Simulation summary

## VB2O4 (C2/c)
Boltzmann equation in r²SCAN+U+rVV10 results
remark: without scattering by spins
lattice thermal conductivity along the least conductive direction at 300 K (BTE, r2SCAN+U): 38.59 W/mK
ratio of maximum to minimum directional lattice thermal conductivity at 300 K from the Boltzmann transport equation with r2SCAN+U: 1.42
average lattice thermal conductivity at 300 K from the Boltzmann transport equation with r2SCAN+U: 45.70 W/mK
average lattice thermal conductivity at 300 K for a grain size of 50 nm (r2SCAN+U+rVV10): 18.10 W/mK

## Ge2 Te3 (P-31m)
Boltzmann equation in r²SCAN+U+rVV10 results
remark: without scattering by electrons
lattice thermal conductivity along the least conductive direction at 300 K (BTE, r2SCAN+U): 0.95 W/mK
ratio of maximum to minimum directional lattice thermal conductivity at 300 K from the Boltzmann transport equation with r2SCAN+U: 2.52
average κL at 300 K (r2SCAN+U+vdW): 1.9 W/mK

## MoO(PO4) (P4/n)
Boltzmann equation in r²SCAN+U+rVV10 results
remark: without scattering by spins
lattice thermal conductivity along the least conductive direction at 300 K (BTE, r2SCAN+U): 5.72 W/mK
ratio of maximum to minimum directional lattice thermal conductivity at 300 K from the Boltzmann transport equation with r2SCAN+U: 2.29
average lattice thermal conductivity at 300 K from the Boltzmann transport equation with r2SCAN+U: 10.64 W/mK
average lattice thermal conductivity at 300 K for a grain size of 20 nm (r2SCAN+U+rVV10): 3.94 W/mK

## spinel iron orthogermanate
Boltzmann equation in r²SCAN+U results
remark: without scattering by spins
lattice thermal conductivity along the least conductive direction at 300 K (BTE, r2SCAN+U): 12.72 W/mK
κl,avg at T = 300 K from r²SCAN+U: 13.4 W/mK